{"formula": "CuGeAsTe", "sg": "R3m, No. 160", "xc": "PET-MAD-S 1.6 (machine-learned potential)", "formation energy [eV per atom]": -0.1}
{"formula": "AlSnTe3", "sg": "P-31m, No. 162", "xc": "rVV10", "remark": "without LO-TO splitting", "highest zone-center phonon frequency [cm⁻¹]": 250}
{"formula": "GeSi3", "sg": "P3m1, No. 156", "xc": "HSE06", "computed band gap [eV]": 1.0}
{"formula": "VFeCoGa", "sg": "F-43m, No. 216", "case": "(001) plane strained biaxially by -0.8%", "xc": "SevenNet-0 (machine-learned potential)", "energy relative to the unstrained cell [meV/atom]": 0.577, "mean in-plane stress, positive in tension [GPa]": -0.956}
{"formula": "Zr4O", "sg": "Pm-3m, No. 221", "xc": "LDA", "volume [Å³ per atom]": 18}
{"formula": "CdMg4O5", "sg": "I-4m2, No. 119", "case": "sheared by +4.5% between the [001] and [100] axes", "xc": "HSE06", "computed band gap [eV]": 3.3}
{"formula": "BeZn2S2Se", "sg": "I-4m2, No. 119", "xc": "SOGGA", "hole mass (harmonic mean over directions) [m_e]": 0.367, "shear modulus (Hill average) [GPa]": 37.59, "Young's modulus (Hill average) [GPa]": 97.65, "elastic constant C11 [GPa]": 139.1, "elastic constant C12 [GPa]": 37.49}
{"formula": "ZrTiNi", "sg": "P4/nmm, No. 129", "xc": "PET-OMat-S (machine-learned potential)", "shear modulus (Hill average) [GPa]": 39.75, "Young's modulus (Hill average) [GPa]": 107.6, "elastic constant C11 [GPa]": 168.4, "elastic constant C12 [GPa]": 92.48, "elastic constant C13 [GPa]": 101.1, "elastic constant C33 [GPa]": 174.0}